Relaxed structures from a DFT study of Ir on Nb's site at the 1/2⟨111⟩ edge dislocation in Nb (Im-3m)

They can include metastable forms and reference structures, such as a clean host or a free molecule. Learned potentials proposed many of the starting structures, and made any amorphous part.

The defect in the dipole's cell (IrNb413), relaxed in PBEsol with the first 233 atoms held:
414
Lattice="32.6508 0 0 0.5205 27.8185 -2.6723 0 0 8.0168" pbc="T T T"
Nb 3.41 17.716 -1.375
Nb 6.192 17.789 -1.361
Nb 11.954 26.943 -1.353
Nb 9.033 27.004 -1.351
Nb 8.995 17.804 -1.336
Nb 3.279 22.367 -1.34
Nb 6.155 22.422 -1.344
Nb 9.017 22.437 -1.348
Nb 32.827 26.71 -1.335
Nb 3.171 26.859 -1.346
Nb 6.121 26.969 -1.348
Nb 3.302 5.685 -0.053
Nb 6.39 5.885 -0.086
Nb 30.233 0.993 -0.014
Nb 0.581 1.146 -0.026
Nb 15.481 1.141 0.003
Nb 3.584 1.307 -0.032
Nb 12.477 1.31 0.004
Nb 6.557 1.438 -0.029
Nb 9.505 1.443 -0.002
Nb 21.5 5.403 -0.008
Nb 24.36 5.384 -0.013
Nb 27.224 5.407 -0.016
Nb 18.624 5.462 0.002
Nb 30.104 5.469 -0.021
Nb 0.351 5.561 -0.037
Nb 15.724 5.557 0.021
Nb 12.765 5.692 0.037
Nb 29.946 10.129 0.016
Nb 32.67 10.267 0.012
Nb 2.693 10.448 0
Nb 13.425 10.468 -0.014
Nb 5.356 10.669 -0.003
Nb 10.761 10.688 -0.009
Nb 8.059 10.792 -0.005
Nb 2.559 15.285 -0.034
Nb 5.293 15.411 -0.029
Nb 10.831 15.423 0.014
Nb 8.061 15.461 -0.008
Nb 2.405 20.04 -0.023
Nb 5.227 20.105 -0.019
Nb 8.063 20.132 -0.009
Nb 10.899 20.116 -0.001
Nb 2.25 24.59 0.007
Nb 5.172 24.683 -0.001
Nb 8.065 24.728 -0.011
Nb 10.952 24.707 -0.021
Nb 9.659 5.895 0.06
Nb 4.67 8.166 1.25
Nb 7.227 8.385 1.241
Nb 20.5 3.145 1.339
Nb 23.394 3.094 1.328
Nb 26.281 3.11 1.319
Nb 17.57 3.249 1.349
Nb 29.187 3.184 1.31
Nb 32.135 3.3 1.299
Nb 2.482 3.455 1.286
Nb 5.515 3.633 1.29
Nb 8.533 3.694 1.328
Nb 20.587 7.726 1.312
Nb 23.418 7.691 1.316
Nb 26.255 7.699 1.328
Nb 29.085 7.746 1.334
Nb 17.778 7.8 1.318
Nb 31.895 7.833 1.331
Nb 15.009 7.916 1.344
Nb 2.006 7.959 1.305
Nb 1.711 12.812 1.332
Nb 4.395 12.996 1.317
Nb 12.624 12.958 1.338
Nb 7.131 13.103 1.322
Nb 9.905 13.091 1.343
Nb 1.579 17.634 1.296
Nb 4.333 17.747 1.3
Nb 7.125 17.8 1.319
Nb 9.928 17.796 1.343
Nb 1.353 22.313 1.34
Nb 4.239 22.39 1.33
Nb 7.11 22.431 1.327
Nb 9.97 22.432 1.323
Nb 1.178 26.762 1.334
Nb 4.16 26.903 1.324
Nb 12.938 26.906 1.319
Nb 7.095 26.991 1.324
Nb 10.002 26.994 1.32
Nb 14.587 3.4 1.363
Nb 11.556 3.588 1.361
Nb 12.324 8.103 1.392
Nb 9.76 8.363 1.449
Nb 1.583 1.199 2.643
Nb 4.579 1.356 2.639
Nb 7.54 1.46 2.65
Nb 31.067 5.497 2.647
Nb 1.327 5.598 2.631
Nb 4.307 5.744 2.611
Nb 7.445 5.911 2.619
Nb 0.761 15.171 2.644
Nb 3.465 15.334 2.638
Nb 6.213 15.436 2.649
Nb 3.344 20.066 2.65
Nb 11.918 24.685 2.648
Nb 31.23 1.042 2.654
Nb 13.477 1.254 2.675
Nb 10.491 1.409 2.674
Nb 19.585 5.438 2.669
Nb 22.454 5.392 2.662
Nb 25.314 5.388 2.658
Nb 28.182 5.424 2.655
Nb 16.697 5.521 2.687
Nb 13.761 5.641 2.702
Nb 10.708 5.841 2.738
Nb 30.86 10.171 2.688
Nb 0.913 10.322 2.68
Nb 14.311 10.4 2.653
Nb 3.578 10.52 2.668
Nb 11.655 10.622 2.663
Nb 6.257 10.727 2.669
Nb 8.96 10.781 2.669
Nb 11.748 15.392 2.689
Nb 8.987 15.458 2.673
Nb 6.172 20.118 2.656
Nb 9.008 20.131 2.667
Nb 32.925 24.504 2.688
Nb 3.228 24.626 2.676
Nb 6.139 24.705 2.668
Nb 9.026 24.729 2.659
Nb 5.519 8.267 3.889
Nb 21.468 3.121 4.008
Nb 24.356 3.092 3.997
Nb 27.246 3.13 3.988
Nb 18.552 3.208 4.018
Nb 30.165 3.218 3.98
Nb 0.478 3.348 3.967
Nb 15.587 3.345 4.031
Nb 3.492 3.516 3.958
Nb 12.568 3.525 4.036
Nb 6.523 3.672 3.973
Nb 9.539 3.677 4.014
Nb 21.529 7.71 3.985
Nb 24.364 7.689 3.992
Nb 27.2 7.711 4.003
Nb 18.711 7.77 3.987
Nb 30.025 7.771 4.008
Nb 0.172 7.871 3.996
Nb 15.926 7.873 4.006
Nb 2.905 8.016 3.965
Nb 13.208 8.029 4.043
Nb 8.07 8.384 3.988
Nb 32.579 12.689 4.011
Nb 2.602 12.876 4
Nb 5.299 13.046 3.986
Nb 8.057 13.111 4.001
Nb 10.819 13.059 4.019
Nb 2.492 17.678 3.969
Nb 5.261 17.772 3.977
Nb 8.06 17.805 4
Nb 10.86 17.782 4.021
Nb 2.317 22.342 4.008
Nb 5.198 22.408 4.001
Nb 8.063 22.436 3.999
Nb 10.923 22.423 3.994
Nb 31.825 26.657 4.012
Nb 2.176 26.812 4.002
Nb 5.144 26.94 3.997
Nb 13.928 26.86 3.991
Nb 8.065 27.003 3.995
Nb 10.976 26.972 3.992
Nb 10.613 8.295 4.126
Nb 29.24 0.946 5.333
Nb 32.231 1.093 5.322
Nb 14.479 1.197 5.348
Nb 2.585 1.254 5.315
Nb 5.571 1.402 5.312
Nb 11.483 1.362 5.349
Nb 8.523 1.462 5.334
Nb 20.543 5.418 5.339
Nb 23.407 5.386 5.333
Nb 26.268 5.395 5.329
Nb 29.142 5.445 5.326
Nb 32.032 5.528 5.313
Nb 2.31 5.639 5.299
Nb 5.342 5.82 5.266
Nb 15.199 10.337 5.321
Nb 1.804 10.383 5.349
Nb 12.541 10.544 5.335
Nb 4.464 10.599 5.34
Nb 9.86 10.743 5.339
Nb 7.158 10.771 5.339
Nb 1.658 15.23 5.313
Nb 4.376 15.377 5.312
Nb 7.136 15.454 5.328
Nb 1.47 20.009 5.324
Nb 4.285 20.088 5.324
Nb 7.117 20.128 5.332
Nb 9.954 20.126 5.343
Nb 4.203 24.656 5.346
Nb 7.102 24.72 5.337
Nb 9.988 24.722 5.328
Nb 17.661 5.49 5.352
Nb 14.746 5.596 5.37
Nb 11.752 5.76 5.393
Nb 8.58 5.912 5.356
Nb 31.768 10.217 5.36
Nb 9.91 15.445 5.353
Nb 1.266 24.55 5.356
Nb 31.147 3.257 6.648
Nb 1.477 3.4 6.634
Nb 4.504 3.579 6.631
Nb 3.794 8.084 6.621
Nb 6.368 8.347 6.551
Nb 22.432 3.104 6.676
Nb 25.318 3.097 6.667
Nb 19.529 3.174 6.687
Nb 28.215 3.155 6.657
Nb 16.581 3.294 6.699
Nb 13.58 3.459 6.709
Nb 10.547 3.64 6.699
Nb 7.53 3.692 6.659
Nb 19.647 7.746 6.658
Nb 22.473 7.699 6.658
Nb 25.31 7.691 6.669
Nb 28.143 7.726 6.677
Nb 16.848 7.834 6.669
Nb 30.961 7.8 6.679
Nb 1.093 7.912 6.66
Nb 14.101 7.968 6.701
Nb 8.903 8.386 6.742
Nb 0.82 12.751 6.68
Nb 3.497 12.938 6.667
Nb 11.725 13.014 6.689
Nb 6.211 13.083 6.66
Nb 8.982 13.107 6.681
Nb 11.458 8.194 6.768
Nb 25.272 17.079 -1.357
Nb 27.963 17.227 -1.358
Nb 30.628 17.423 -1.368
Nb 0.668 17.586 -1.376
Nb 23.868 21.881 -1.385
Nb 20.707 22.032 -1.399
Nb 17.685 22.234 -1.376
Nb 11.879 22.415 -1.352
Nb 14.759 22.35 -1.362
Nb 20.937 26.448 -1.354
Nb 17.943 26.635 -1.36
Nb 14.933 26.808 -1.356
Nb 22.573 17.091 -1.349
Nb 19.891 17.292 -1.349
Nb 17.229 17.501 -1.334
Nb 14.537 17.658 -1.318
Nb 11.785 17.762 -1.319
Nb 27.107 21.996 -1.293
Nb 30.125 22.167 -1.316
Nb 33.043 22.278 -1.328
Nb 23.884 26.346 -1.34
Nb 26.836 26.413 -1.322
Nb 29.824 26.557 -1.326
Nb 21.794 19.494 -0.101
Nb 21.438 0.849 0
Nb 24.344 0.811 -0.004
Nb 27.266 0.872 -0.01
Nb 18.489 0.971 0
Nb 21.578 10.048 -0.039
Nb 24.373 10.021 -0.019
Nb 27.172 10.045 0.003
Nb 18.81 10.136 -0.044
Nb 16.093 10.278 -0.031
Nb 24.395 14.717 -0.028
Nb 21.628 14.782 -0.036
Nb 27.137 14.781 -0.012
Nb 18.911 14.934 -0.027
Nb 29.833 14.936 -0.019
Nb 16.248 15.131 -0.001
Nb 32.513 15.114 -0.027
Nb 13.562 15.302 0.014
Nb 19.214 19.797 -0.043
Nb 29.528 19.793 0.011
Nb 32.261 19.931 -0.015
Nb 16.493 19.966 -0.017
Nb 13.711 20.067 0.001
Nb 22.887 24.111 -0.021
Nb 25.905 24.138 0.01
Nb 19.865 24.283 -0.043
Nb 28.934 24.299 0.027
Nb 16.841 24.487 -0.044
Nb 31.938 24.461 0.02
Nb 13.868 24.631 -0.032
Nb 24.327 19.461 0.066
Nb 26.896 19.569 0.087
Nb 20.696 12.445 1.289
Nb 23.456 12.377 1.306
Nb 26.226 12.39 1.328
Nb 28.973 12.48 1.341
Nb 17.976 12.584 1.299
Nb 31.681 12.633 1.339
Nb 15.298 12.767 1.317
Nb 23.465 17.067 1.321
Nb 26.165 17.129 1.311
Nb 20.758 17.195 1.317
Nb 28.854 17.302 1.313
Nb 18.112 17.439 1.337
Nb 31.521 17.481 1.302
Nb 15.435 17.61 1.348
Nb 21.762 21.899 1.268
Nb 25.094 21.938 1.349
Nb 18.664 22.181 1.284
Nb 15.718 22.321 1.3
Nb 12.834 22.398 1.316
Nb 21.926 26.393 1.319
Nb 24.864 26.35 1.344
Nb 18.949 26.565 1.317
Nb 30.828 26.61 1.344
Nb 15.937 26.75 1.317
Nb 12.705 17.735 1.355
Nb 28.151 22.075 1.371
Nb 31.1 22.209 1.352
Nb 27.829 26.46 1.351
Nb 22.508 10.036 2.638
Nb 19.728 10.103 2.628
Nb 16.991 10.228 2.635
Nb 22.542 14.751 2.636
Nb 19.818 14.885 2.641
Nb 30.725 14.996 2.65
Ir 22.625 19.335 2.585
Nb 20.093 19.718 2.604
Nb 17.399 19.927 2.647
Nb 20.89 24.194 2.624
Nb 17.845 24.425 2.627
Nb 14.851 24.591 2.637
Nb 22.41 0.825 2.672
Nb 25.313 0.822 2.667
Nb 19.48 0.92 2.674
Nb 28.248 0.906 2.664
Nb 16.491 1.079 2.676
Nb 25.306 10.024 2.662
Nb 28.1 10.07 2.681
Nb 25.305 14.738 2.653
Nb 28.037 14.831 2.658
Nb 17.138 15.072 2.666
Nb 14.461 15.25 2.684
Nb 25.147 19.483 2.745
Nb 27.752 19.666 2.723
Nb 30.418 19.847 2.675
Nb 0.535 19.971 2.654
Nb 14.644 20.041 2.671
Nb 11.839 20.105 2.673
Nb 23.887 24.094 2.666
Nb 26.914 24.187 2.7
Nb 29.94 24.36 2.703
Nb 22.781 21.836 3.877
Nb 19.663 22.122 3.943
Nb 21.612 12.416 3.966
Nb 24.378 12.372 3.987
Nb 27.146 12.41 4.005
Nb 18.881 12.537 3.964
Nb 29.881 12.525 4.013
Nb 16.19 12.706 3.983
Nb 13.517 12.895 4.003
Nb 24.391 17.052 3.98
Nb 21.678 17.165 3.976
Nb 27.071 17.168 3.979
Nb 19.004 17.373 3.997
Nb 29.739 17.363 3.981
Nb 32.419 17.536 3.971
Nb 16.332 17.562 4.017
Nb 13.624 17.699 4.029
Nb 29.14 22.126 4.043
Nb 32.075 22.243 4.022
Nb 16.69 22.283 3.97
Nb 13.796 22.377 3.986
Nb 22.904 26.362 3.998
Nb 25.845 26.373 4.022
Nb 19.948 26.504 3.991
Nb 28.822 26.505 4.022
Nb 16.94 26.694 3.986
Nb 26.086 21.936 4.06
Nb 20.95 19.631 5.207
Nb 23.376 0.812 5.342
Nb 26.286 0.844 5.336
Nb 20.462 0.878 5.347
Nb 17.493 1.021 5.346
Nb 23.439 10.023 5.317
Nb 26.24 10.03 5.341
Nb 20.649 10.073 5.301
Nb 17.896 10.179 5.303
Nb 23.459 14.734 5.317
Nb 26.23 14.744 5.334
Nb 20.716 14.822 5.314
Nb 28.938 14.878 5.328
Nb 18.03 15.007 5.33
Nb 31.619 15.054 5.319
Nb 15.356 15.192 5.35
Nb 23.502 19.406 5.289
Nb 18.317 19.867 5.302
Nb 31.341 19.89 5.337
Nb 15.57 20.008 5.34
Nb 12.777 20.089 5.347
Nb 24.887 24.11 5.339
Nb 21.886 24.153 5.31
Nb 18.857 24.357 5.303
Nb 15.846 24.541 5.306
Nb 12.891 24.662 5.317
Nb 29.025 10.097 5.356
Nb 12.656 15.351 5.362
Nb 26.043 19.491 5.433
Nb 28.634 19.727 5.375
Nb 27.922 24.236 5.375
Nb 30.944 24.41 5.371
Nb 22.531 12.395 6.642
Nb 19.782 12.483 6.633
Nb 17.081 12.643 6.648
Nb 25.306 12.371 6.667
Nb 28.063 12.439 6.682
Nb 30.784 12.576 6.686
Nb 14.408 12.829 6.667

The defect in the dipole's cell (IrNb413), relaxed in PBEsol with the first 234 atoms held:
414
Lattice="32.6508 0 0 0.5205 27.8185 -2.6723 0 0 8.0168" pbc="T T T"
Nb 3.41 17.716 -1.375
Nb 6.192 17.789 -1.361
Nb 11.879 22.409 -1.353
Nb 14.924 26.809 -1.356
Nb 11.954 26.943 -1.353
Nb 9.033 27.004 -1.351
Nb 8.995 17.804 -1.336
Nb 11.789 17.762 -1.32
Nb 3.279 22.367 -1.34
Nb 6.155 22.422 -1.344
Nb 9.017 22.437 -1.348
Nb 32.827 26.71 -1.335
Nb 3.171 26.859 -1.346
Nb 6.121 26.969 -1.348
Nb 3.302 5.685 -0.053
Nb 6.39 5.885 -0.086
Nb 30.233 0.993 -0.014
Nb 0.581 1.146 -0.026
Nb 15.481 1.141 0.003
Nb 3.584 1.307 -0.032
Nb 12.477 1.31 0.004
Nb 6.557 1.438 -0.029
Nb 9.505 1.443 -0.002
Nb 21.5 5.403 -0.008
Nb 24.36 5.384 -0.013
Nb 27.224 5.407 -0.016
Nb 18.624 5.462 0.002
Nb 30.104 5.469 -0.021
Nb 0.351 5.561 -0.037
Nb 15.724 5.557 0.021
Nb 12.765 5.692 0.037
Nb 16.091 10.279 -0.03
Nb 32.67 10.267 0.012
Nb 2.693 10.448 0
Nb 13.425 10.468 -0.014
Nb 5.356 10.669 -0.003
Nb 10.761 10.688 -0.009
Nb 8.059 10.792 -0.005
Nb 2.559 15.285 -0.034
Nb 5.293 15.411 -0.029
Nb 10.831 15.423 0.014
Nb 8.061 15.461 -0.008
Nb 2.405 20.04 -0.023
Nb 5.227 20.105 -0.019
Nb 8.063 20.132 -0.009
Nb 10.899 20.116 -0.001
Nb 2.25 24.59 0.007
Nb 5.172 24.683 -0.001
Nb 8.065 24.728 -0.011
Nb 10.952 24.707 -0.021
Nb 9.659 5.895 0.06
Nb 4.67 8.166 1.25
Nb 7.227 8.385 1.241
Nb 20.5 3.145 1.339
Nb 23.394 3.094 1.328
Nb 26.281 3.11 1.319
Nb 17.57 3.249 1.349
Nb 29.187 3.184 1.31
Nb 32.135 3.3 1.299
Nb 2.482 3.455 1.286
Nb 5.515 3.633 1.29
Nb 8.533 3.694 1.328
Nb 20.587 7.726 1.312
Nb 23.418 7.691 1.316
Nb 26.255 7.699 1.328
Nb 29.085 7.746 1.334
Nb 17.778 7.8 1.318
Nb 31.895 7.833 1.331
Nb 15.009 7.916 1.344
Nb 2.006 7.959 1.305
Nb 1.711 12.812 1.332
Nb 4.395 12.996 1.317
Nb 12.624 12.958 1.338
Nb 7.131 13.103 1.322
Nb 9.905 13.091 1.343
Nb 4.333 17.747 1.3
Nb 7.125 17.8 1.319
Nb 9.928 17.796 1.343
Nb 4.239 22.39 1.33
Nb 7.11 22.431 1.327
Nb 9.97 22.432 1.323
Nb 1.178 26.762 1.334
Nb 4.16 26.903 1.324
Nb 12.938 26.906 1.319
Nb 7.095 26.991 1.324
Nb 10.002 26.994 1.32
Nb 14.587 3.4 1.363
Nb 11.556 3.588 1.361
Nb 12.324 8.103 1.392
Nb 9.76 8.363 1.449
Nb 1.583 1.199 2.643
Nb 4.579 1.356 2.639
Nb 7.54 1.46 2.65
Nb 31.067 5.497 2.647
Nb 1.327 5.598 2.631
Nb 4.307 5.744 2.611
Nb 7.445 5.911 2.619
Nb 3.465 15.334 2.638
Nb 6.213 15.436 2.649
Nb 3.344 20.066 2.65
Nb 11.918 24.685 2.648
Nb 31.23 1.042 2.654
Nb 16.484 1.085 2.673
Nb 13.477 1.254 2.675
Nb 10.491 1.409 2.674
Nb 19.585 5.438 2.669
Nb 22.454 5.392 2.662
Nb 25.314 5.388 2.658
Nb 28.182 5.424 2.655
Nb 16.697 5.521 2.687
Nb 13.761 5.641 2.702
Nb 10.708 5.841 2.738
Nb 30.86 10.171 2.688
Nb 0.913 10.322 2.68
Nb 14.311 10.4 2.653
Nb 3.578 10.52 2.668
Nb 11.655 10.622 2.663
Nb 6.257 10.727 2.669
Nb 8.96 10.781 2.669
Nb 11.748 15.392 2.689
Nb 8.987 15.458 2.673
Nb 6.172 20.118 2.656
Nb 9.008 20.131 2.667
Nb 11.842 20.102 2.672
Nb 3.228 24.626 2.676
Nb 6.139 24.705 2.668
Nb 9.026 24.729 2.659
Nb 5.519 8.267 3.889
Nb 21.468 3.121 4.008
Nb 24.356 3.092 3.997
Nb 27.246 3.13 3.988
Nb 18.552 3.208 4.018
Nb 30.165 3.218 3.98
Nb 0.478 3.348 3.967
Nb 15.587 3.345 4.031
Nb 3.492 3.516 3.958
Nb 12.568 3.525 4.036
Nb 6.523 3.672 3.973
Nb 9.539 3.677 4.014
Nb 21.529 7.71 3.985
Nb 24.364 7.689 3.992
Nb 27.2 7.711 4.003
Nb 18.711 7.77 3.987
Nb 30.025 7.771 4.008
Nb 0.172 7.871 3.996
Nb 15.926 7.873 4.006
Nb 2.905 8.016 3.965
Nb 13.208 8.029 4.043
Nb 8.07 8.384 3.988
Nb 2.602 12.876 4
Nb 13.518 12.897 4.004
Nb 5.299 13.046 3.986
Nb 8.057 13.111 4.001
Nb 10.819 13.059 4.019
Nb 2.492 17.678 3.969
Nb 5.261 17.772 3.977
Nb 8.06 17.805 4
Nb 10.86 17.782 4.021
Nb 2.317 22.342 4.008
Nb 5.198 22.408 4.001
Nb 8.063 22.436 3.999
Nb 10.923 22.423 3.994
Nb 2.176 26.812 4.002
Nb 5.144 26.94 3.997
Nb 13.928 26.86 3.991
Nb 8.065 27.003 3.995
Nb 10.976 26.972 3.992
Nb 10.613 8.295 4.126
Nb 29.24 0.946 5.333
Nb 32.231 1.093 5.322
Nb 14.479 1.197 5.348
Nb 2.585 1.254 5.315
Nb 5.571 1.402 5.312
Nb 11.483 1.362 5.349
Nb 8.523 1.462 5.334
Nb 20.543 5.418 5.339
Nb 23.407 5.386 5.333
Nb 26.268 5.395 5.329
Nb 29.142 5.445 5.326
Nb 32.032 5.528 5.313
Nb 2.31 5.639 5.299
Nb 5.342 5.82 5.266
Nb 15.199 10.337 5.321
Nb 1.804 10.383 5.349
Nb 12.541 10.544 5.335
Nb 4.464 10.599 5.34
Nb 9.86 10.743 5.339
Nb 7.158 10.771 5.339
Nb 1.658 15.23 5.313
Nb 4.376 15.377 5.312
Nb 7.136 15.454 5.328
Nb 4.285 20.088 5.324
Nb 7.117 20.128 5.332
Nb 9.954 20.126 5.343
Nb 4.203 24.656 5.346
Nb 7.102 24.72 5.337
Nb 9.988 24.722 5.328
Nb 12.888 24.658 5.317
Nb 17.661 5.49 5.352
Nb 14.746 5.596 5.37
Nb 11.752 5.76 5.393
Nb 8.58 5.912 5.356
Nb 31.768 10.217 5.36
Nb 9.91 15.445 5.353
Nb 12.66 15.353 5.362
Nb 1.266 24.55 5.356
Nb 31.147 3.257 6.648
Nb 1.477 3.4 6.634
Nb 4.504 3.579 6.631
Nb 3.794 8.084 6.621
Nb 6.368 8.347 6.551
Nb 22.432 3.104 6.676
Nb 25.318 3.097 6.667
Nb 19.529 3.174 6.687
Nb 28.215 3.155 6.657
Nb 16.581 3.294 6.699
Nb 13.58 3.459 6.709
Nb 10.547 3.64 6.699
Nb 7.53 3.692 6.659
Nb 19.647 7.746 6.658
Nb 22.473 7.699 6.658
Nb 25.31 7.691 6.669
Nb 28.143 7.726 6.677
Nb 16.848 7.834 6.669
Nb 30.961 7.8 6.679
Nb 1.093 7.912 6.66
Nb 14.101 7.968 6.701
Nb 8.903 8.386 6.742
Nb 0.82 12.751 6.68
Nb 3.497 12.938 6.667
Nb 11.725 13.014 6.689
Nb 6.211 13.083 6.66
Nb 8.982 13.107 6.681
Nb 11.458 8.194 6.768
Nb 22.581 17.108 -1.36
Nb 25.3 17.058 -1.363
Nb 27.966 17.231 -1.368
Nb 30.631 17.425 -1.37
Nb 0.671 17.587 -1.377
Nb 23.806 21.811 -1.428
Nb 20.649 22.072 -1.395
Nb 17.659 22.243 -1.374
Nb 14.757 22.349 -1.361
Nb 20.941 26.455 -1.356
Nb 17.939 26.639 -1.36
Nb 19.897 17.31 -1.343
Nb 17.232 17.508 -1.328
Nb 14.541 17.658 -1.317
Nb 27.108 21.992 -1.304
Nb 30.127 22.17 -1.313
Nb 33.044 22.279 -1.33
Nb 23.886 26.341 -1.344
Nb 26.83 26.4 -1.324
Nb 29.818 26.552 -1.328
Nb 21.816 19.551 -0.151
Nb 21.442 0.847 0
Nb 24.346 0.809 -0.007
Nb 27.265 0.869 -0.011
Nb 18.489 0.971 -0.001
Nb 21.576 10.049 -0.039
Nb 24.372 10.018 -0.019
Nb 27.171 10.045 0.004
Nb 18.808 10.137 -0.042
Nb 29.944 10.132 0.014
Nb 24.38 14.722 -0.018
Nb 21.622 14.775 -0.027
Nb 27.143 14.775 -0.008
Nb 18.924 14.947 -0.015
Nb 29.834 14.936 -0.021
Nb 16.252 15.134 0.003
Nb 32.512 15.114 -0.028
Nb 13.563 15.305 0.016
Nb 24.352 19.396 0
Nb 19.219 19.813 -0.045
Nb 29.53 19.79 0.009
Nb 32.263 19.933 -0.018
Nb 16.496 19.969 -0.006
Nb 13.715 20.064 0.002
Nb 22.883 24.115 -0.026
Nb 25.889 24.125 0
Nb 19.857 24.297 -0.038
Nb 28.927 24.29 0.026
Nb 16.834 24.492 -0.041
Nb 31.939 24.461 0.02
Nb 13.865 24.629 -0.03
Nb 26.899 19.562 0.062
Nb 20.691 12.442 1.292
Nb 23.453 12.378 1.308
Nb 26.228 12.383 1.332
Nb 28.975 12.478 1.34
Nb 17.977 12.587 1.302
Nb 31.681 12.632 1.338
Nb 15.299 12.768 1.318
Nb 23.475 17.052 1.324
Nb 26.176 17.115 1.311
Nb 20.783 17.225 1.33
Nb 28.853 17.298 1.309
Nb 18.126 17.443 1.34
Nb 31.522 17.482 1.298
Nb 1.577 17.634 1.295
Nb 24.97 21.883 1.332
Nb 21.732 21.963 1.272
Nb 18.661 22.189 1.3
Nb 31.105 22.209 1.346
Nb 1.357 22.312 1.337
Nb 15.72 22.316 1.308
Nb 12.836 22.395 1.318
Nb 24.867 26.345 1.336
Nb 21.927 26.403 1.318
Nb 27.827 26.454 1.348
Nb 18.941 26.579 1.312
Nb 30.825 26.608 1.343
Nb 15.93 26.755 1.314
Nb 15.447 17.612 1.353
Nb 12.71 17.734 1.355
Nb 28.127 22.061 1.354
Nb 22.507 10.031 2.64
Nb 19.726 10.1 2.63
Nb 16.99 10.227 2.637
Nb 22.542 14.747 2.641
Nb 19.809 14.877 2.645
Nb 30.726 14.996 2.649
Nb 0.757 15.174 2.642
Nb 22.667 19.43 2.585
Nb 20.114 19.735 2.625
Nb 20.868 24.224 2.634
Nb 17.833 24.434 2.626
Nb 14.846 24.591 2.638
Nb 22.413 0.826 2.67
Nb 25.315 0.818 2.664
Nb 19.479 0.925 2.67
Nb 28.249 0.905 2.661
Nb 25.307 10.023 2.662
Nb 28.101 10.067 2.681
Nb 25.315 14.72 2.652
Nb 28.041 14.827 2.658
Nb 17.142 15.072 2.67
Nb 14.465 15.251 2.684
Nb 27.762 19.657 2.721
Nb 30.433 19.85 2.667
Nb 17.416 19.923 2.653
Nb 0.538 19.971 2.65
Nb 14.646 20.036 2.673
Nb 23.887 24.094 2.657
Nb 26.905 24.172 2.683
Nb 29.936 24.354 2.696
Nb 32.93 24.509 2.686
Nb 25.19 19.462 2.783
Nb 21.611 12.413 3.967
Nb 24.379 12.369 3.989
Nb 27.145 12.413 4.008
Nb 18.877 12.533 3.971
Nb 29.88 12.526 4.014
Nb 16.189 12.707 3.986
Nb 32.575 12.693 4.009
Nb 21.653 17.133 3.998
Nb 24.371 17.054 3.997
Nb 27.07 17.179 3.979
Nb 19.008 17.379 4.012
Nb 29.744 17.369 3.978
Nb 32.418 17.536 3.969
Nb 16.341 17.56 4.02
Nb 13.625 17.699 4.028
Nb 22.809 21.845 3.957
Nb 26.119 21.967 4.03
Nb 19.649 22.132 3.959
Nb 29.148 22.126 4.03
Nb 32.074 22.248 4.017
Nb 16.684 22.284 3.969
Nb 13.793 22.373 3.986
Nb 22.912 26.36 3.992
Nb 25.847 26.368 4.016
Nb 19.947 26.511 3.987
Nb 28.823 26.504 4.02
Nb 16.937 26.695 3.987
Nb 31.828 26.662 4.013
Nb 23.382 0.813 5.341
Nb 26.288 0.84 5.336
Nb 20.464 0.881 5.344
Nb 17.49 1.026 5.346
Nb 23.439 10.024 5.318
Nb 26.239 10.032 5.342
Nb 20.65 10.073 5.302
Nb 17.895 10.182 5.305
Nb 23.461 14.728 5.318
Nb 20.719 14.832 5.314
Nb 26.224 14.752 5.334
Nb 28.937 14.883 5.327
Nb 18.033 15.014 5.337
Nb 31.618 15.057 5.318
Ir 23.506 19.28 5.297
Nb 20.988 19.654 5.267
Nb 18.318 19.88 5.316
Nb 31.336 19.895 5.334
Nb 1.468 20.006 5.321
Nb 15.578 20.006 5.342
Nb 12.78 20.085 5.345
Nb 21.889 24.145 5.303
Nb 24.88 24.089 5.344
Nb 18.841 24.37 5.299
Nb 15.834 24.546 5.307
Nb 29.024 10.099 5.357
Nb 15.36 15.195 5.353
Nb 26.02 19.517 5.421
Nb 28.639 19.738 5.365
Nb 27.916 24.233 5.37
Nb 30.942 24.413 5.369
Nb 22.53 12.39 6.645
Nb 19.785 12.49 6.637
Nb 25.301 12.374 6.67
Nb 28.062 12.44 6.682
Nb 17.084 12.647 6.652
Nb 30.783 12.577 6.684
Nb 14.409 12.832 6.669
